ScMo2Al (P4mm) was studied in DFT-r2SCAN, where its average imaginary part of the interband relative permittivity (800–2500 nm) equals 31.